Calculated properties

| Compound | Symmetry | Case | Theory | Remark | Result |
|---|---|---|---|---|---|
| palladium selenite (PdSeO<sub>3</sub>) | C2/m | at 600 K | r2SCAN+rVV10 | - | lattice thermal conductivity κ<sub>l</sub> in the b direction 3.7 W m-1 K-1 |
| MnInAlSe<sub>4</sub> | I-4 | at 600 K | r2SCAN+rVV10 | - | κ<sub>ph</sub> 2.3 W m-1 K-1; lattice thermal conductivity κ<sub>pure</sub> of isotopically pure material 2.4 W m-1 K-1; lattice thermal conductivity including grain-boundary scattering (100 nm grains) 1.6 W m-1 K-1; thermal diffusivity of the lattice 1.5 mm²/s; C<sub>V</sub> 1.54 MJ/(m³ K); anharmonic phonon line width in % of frequency (heat-capacity-weighted average) 2.8 |
| gadolinium oxybromide (GdOBr) | P4/nmm | at 300 K | r2SCAN+rVV10 | - | lattice thermal conductivity (κ<sub>l</sub>) along [100] 9.6 W m-1 K-1; lattice thermal conductivity κ<sub>l</sub> in the b direction 9.6 W m-1 K-1; lattice thermal conductivity κ<sub>l</sub> in the c direction 1.2 W m-1 K-1 |
| Ba<sub>3</sub>Fe<sub>2</sub>WO<sub>9</sub> | P-3m1 | at 600 K | r2SCAN+U | - | lattice thermal conductivity (κ<sub>l</sub>) along [100] 2.5 W m-1 K-1; lattice thermal conductivity κ<sub>l</sub> in the b direction 2.5 W m-1 K-1; lattice thermal conductivity κ<sub>l</sub> in the c direction 2.7 W m-1 K-1 |
| Ti2Ni2GeSb | I-42d | at 300 K | r2SCAN | metallic, and in good metals electrons carry most of the heat; the lattice part leaves out scattering by electrons, so may be too high | lattice thermal conductivity (κ<sub>l</sub>) along [100] 9.8 W m-1 K-1; lattice thermal conductivity κ<sub>l</sub> in the b direction 9.8 W m-1 K-1; lattice thermal conductivity κ<sub>l</sub> in the c direction 9.6 W m-1 K-1 |
| Li16Ta2ON8 | R-3 | at 600 K | r2SCAN | - | κ<sub>ph</sub> 2.8 W m-1 K-1; lattice thermal conductivity κ<sub>pure</sub> of isotopically pure material 2.8 W m-1 K-1; lattice thermal conductivity including grain-boundary scattering (100 nm grains) 2.5 W m-1 K-1; thermal diffusivity of the lattice 0.70 mm²/s; C<sub>V</sub> 3.94 MJ/(m³ K); anharmonic phonon line width in % of frequency (heat-capacity-weighted average) 7.7 |
| Ba<sub>6</sub>Te<sub>5</sub>S | C2/m | at 300 K | r2SCAN+rVV10 | - | κ<sub>ph</sub> 3.2 W m-1 K-1; lattice thermal conductivity κ<sub>pure</sub> of isotopically pure material 3.2 W m-1 K-1; lattice thermal conductivity including grain-boundary scattering (100 nm grains) 2.2 W m-1 K-1; thermal diffusivity of the lattice 3.2 mm²/s; C<sub>V</sub> 0.99 MJ/(m³ K); anharmonic phonon line width in % of frequency (heat-capacity-weighted average) 1.8 |
| AgMg(CO3)2 | P-1 | at 600 K | r2SCAN | - | κ<sub>ph</sub> 3.2 W m-1 K-1; lattice thermal conductivity κ<sub>pure</sub> of isotopically pure material 3.2 W m-1 K-1; lattice thermal conductivity including grain-boundary scattering (100 nm grains) 2.7 W m-1 K-1; thermal diffusivity of the lattice 0.96 mm²/s; C<sub>V</sub> 3.31 MJ/(m³ K); anharmonic phonon line width in % of frequency (heat-capacity-weighted average) 3.9 |
| gadolinium pyrosilicate (Gd<sub>2</sub>Si<sub>2</sub>O<sub>7</sub>) | Pnma | at 600 K | r2SCAN | - | κ<sub>ph</sub> 2.5 W m-1 K-1; lattice thermal conductivity κ<sub>pure</sub> of isotopically pure material 2.6 W m-1 K-1; lattice thermal conductivity including grain-boundary scattering (100 nm grains) 2.0 W m-1 K-1; thermal diffusivity of the lattice 0.92 mm²/s; C<sub>V</sub> 2.77 MJ/(m³ K); anharmonic phonon line width in % of frequency (heat-capacity-weighted average) 3.8 |
| CuSb<sub>3</sub>(PO<sub>4</sub>)<sub>6</sub> | R3 | at 300 K | r2SCAN | - | lattice thermal conductivity (κ<sub>l</sub>) along [100] 1.9 W m-1 K-1; lattice thermal conductivity κ<sub>l</sub> in the b direction 1.9 W m-1 K-1; lattice thermal conductivity κ<sub>l</sub> in the c direction 1.7 W m-1 K-1 |
| manganese tetraboride (MnB<sub>4</sub>) | Pnnm | at 600 K | r2SCAN | metallic, and in good metals electrons carry most of the heat; by PBEsol, their part is 20 W/(m K) at 300 K; the lattice part leaves out scattering by electrons, so may be too high | lattice thermal conductivity (κ<sub>l</sub>) along [100] 23 W m-1 K-1; lattice thermal conductivity κ<sub>l</sub> in the b direction 32 W m-1 K-1; lattice thermal conductivity κ<sub>l</sub> in the c direction 26 W m-1 K-1 |
| Ba<sub>2</sub>MnHfSe<sub>5</sub> | Cmc2<sub>1</sub> | at 600 K | r2SCAN+rVV10 | - | κ<sub>ph</sub> 0.68 W m-1 K-1; lattice thermal conductivity κ<sub>pure</sub> of isotopically pure material 0.68 W m-1 K-1; lattice thermal conductivity including grain-boundary scattering (100 nm grains) 0.60 W m-1 K-1; thermal diffusivity of the lattice 0.46 mm²/s; C<sub>V</sub> 1.47 MJ/(m³ K); anharmonic phonon line width in % of frequency (heat-capacity-weighted average) 5.9 |
| Fe<sub>3</sub>Al<sub>2</sub>Si<sub>3</sub> | P-1 | at 300 K | r2SCAN | - | κ<sub>ph</sub> 11 W m-1 K-1; lattice thermal conductivity κ<sub>pure</sub> of isotopically pure material 11 W m-1 K-1; lattice thermal conductivity including grain-boundary scattering (100 nm grains) 7.2 W m-1 K-1; thermal diffusivity of the lattice 4.0 mm²/s; C<sub>V</sub> 2.85 MJ/(m³ K); anharmonic phonon line width in % of frequency (heat-capacity-weighted average) 0.76 |
| CsVS<sub>2</sub> | C2/c | at 300 K | r2SCAN+rVV10 | - | lattice thermal conductivity (κ<sub>l</sub>) along [100] 1.6 W m-1 K-1; lattice thermal conductivity κ<sub>l</sub> in the b direction 0.76 W m-1 K-1; lattice thermal conductivity κ<sub>l</sub> in the c direction 5.0 W m-1 K-1 |
| BaPr2Sc2O7 | P42/mnm | at 600 K | r2SCAN | - | κ<sub>ph</sub> 2.3 W m-1 K-1; lattice thermal conductivity κ<sub>pure</sub> of isotopically pure material 2.3 W m-1 K-1; lattice thermal conductivity including grain-boundary scattering (100 nm grains) 2.0 W m-1 K-1; thermal diffusivity of the lattice 0.85 mm²/s; C<sub>V</sub> 2.72 MJ/(m³ K); anharmonic phonon line width in % of frequency (heat-capacity-weighted average) 5.9 |
| Ba<sub>2</sub>ZnSe<sub>2</sub>F<sub>2</sub> | P-4m2 | at 300 K | r2SCAN | - | κ<sub>ph</sub> 3.6 W m-1 K-1; lattice thermal conductivity κ<sub>pure</sub> of isotopically pure material 3.6 W m-1 K-1; lattice thermal conductivity including grain-boundary scattering (100 nm grains) 2.7 W m-1 K-1; thermal diffusivity of the lattice 2.1 mm²/s; C<sub>V</sub> 1.68 MJ/(m³ K); anharmonic phonon line width in % of frequency (heat-capacity-weighted average) 1.8 |
| FeV(PO4)2F2 | P-1 | at 600 K | r2SCAN+U | - | κ<sub>ph</sub> 3.2 W m-1 K-1; lattice thermal conductivity κ<sub>pure</sub> of isotopically pure material 3.2 W m-1 K-1; lattice thermal conductivity including grain-boundary scattering (100 nm grains) 2.8 W m-1 K-1; thermal diffusivity of the lattice 1.0 mm²/s; C<sub>V</sub> 3.12 MJ/(m³ K); anharmonic phonon line width in % of frequency (heat-capacity-weighted average) 4.5 |
| Na<sub>4</sub>UO<sub>5</sub> | I4/m | at 300 K | r2SCAN | - | lattice thermal conductivity (κ<sub>l</sub>) along [100] 4.3 W m-1 K-1; lattice thermal conductivity κ<sub>l</sub> in the b direction 4.3 W m-1 K-1; lattice thermal conductivity κ<sub>l</sub> in the c direction 6.8 W m-1 K-1 |
| Zn<sub>2</sub>SnTe<sub>4</sub> | P-42m | at 600 K | r2SCAN+rVV10 | - | lattice thermal conductivity (κ<sub>l</sub>) along [100] 2.1 W m-1 K-1; lattice thermal conductivity κ<sub>l</sub> in the b direction 2.1 W m-1 K-1; lattice thermal conductivity κ<sub>l</sub> in the c direction 2.5 W m-1 K-1 |
| LuSBr | Pmmn | at 600 K | r2SCAN+rVV10 | - | lattice thermal conductivity (κ<sub>l</sub>) along [100] 3.0 W m-1 K-1; lattice thermal conductivity κ<sub>l</sub> in the b direction 2.6 W m-1 K-1; lattice thermal conductivity κ<sub>l</sub> in the c direction 0.33 W m-1 K-1 |
| Y3Mg2TiS8 | R-3m | at 600 K | r2SCAN | - | lattice thermal conductivity (κ<sub>l</sub>) along [100] 3.4 W m-1 K-1; lattice thermal conductivity κ<sub>l</sub> in the b direction 3.4 W m-1 K-1; lattice thermal conductivity κ<sub>l</sub> in the c direction 3.3 W m-1 K-1 |
| NbO2 | C2 | at 600 K | r2SCAN | metallic, and in good metals electrons carry most of the heat; the lattice part leaves out scattering by electrons, so may be too high | κ<sub>ph</sub> 3.1 W m-1 K-1; lattice thermal conductivity κ<sub>pure</sub> of isotopically pure material 3.1 W m-1 K-1; lattice thermal conductivity including grain-boundary scattering (100 nm grains) 2.4 W m-1 K-1; thermal diffusivity of the lattice 1.0 mm²/s; C<sub>V</sub> 2.98 MJ/(m³ K); anharmonic phonon line width in % of frequency (heat-capacity-weighted average) 4.2 |
| RbSm2CuSe4 | Cmcm | at 300 K | r2SCAN+rVV10 | - | κ<sub>ph</sub> 2.0 W m-1 K-1; lattice thermal conductivity κ<sub>pure</sub> of isotopically pure material 2.1 W m-1 K-1; lattice thermal conductivity including grain-boundary scattering (100 nm grains) 1.5 W m-1 K-1; thermal diffusivity of the lattice 1.4 mm²/s; C<sub>V</sub> 1.49 MJ/(m³ K); anharmonic phonon line width in % of frequency (heat-capacity-weighted average) 2.1 |
| MgPdTeO<sub>6</sub> | P-31c | at 300 K | r2SCAN | - | κ<sub>ph</sub> 17 W m-1 K-1; lattice thermal conductivity κ<sub>pure</sub> of isotopically pure material 17 W m-1 K-1; lattice thermal conductivity including grain-boundary scattering (100 nm grains) 9.7 W m-1 K-1; thermal diffusivity of the lattice 6.3 mm²/s; C<sub>V</sub> 2.64 MJ/(m³ K); anharmonic phonon line width in % of frequency (heat-capacity-weighted average) 0.91 |